1. orthorhombic LaScO3 (Pnma): a search for hops corrected in HSE06 (with a learned potential, which alone relaxed some or all structures) activation energy for oxygen migration by the vacancy mechanism along the most favourable path, calculated with HSE06 0.52 eV